Computed values

formula, functional, remark, bond cleavage energy at 0 K [eV]
gas-phase dissociation GaMe2(NMe2) → GaMe(NMe2) + CH3, r2SCAN-D4//ωB97X-D3(BJ), not checked against measurements, 3.02
gas-phase bond fission of SiHClBrI yielding SiHClI + Br, PBE0-D3(BJ)//ωB97X-D3(BJ), not checked against measurements, 3.78